Simulation summary

We ran r2SCAN on the (001) face of Zr2VMo5N3 (P4/mmm) and found that its surface energy is 1.76 J/m².